[DFT-r2SCAN] an O vacancy with added NH near the interface of monoclinic HfO2(001) on amorphous SiO2, 2.0 Å into the amorphous SiO2 from interface 1 (remark: one site in one model; this method missed its lab check): N–H bond length in charge state 0 = 1.016 Å, harmonic N-H stretch frequency at charge 0 = 3504 cm⁻¹, anharmonically corrected N-H stretching frequency, q = 0 = 3362 cm⁻¹, harmonic vibrational frequency of the N-D stretch, charge 0 = 2560 cm⁻¹, anharmonic N-D stretch wavenumber at charge state 0 = 2484 cm⁻¹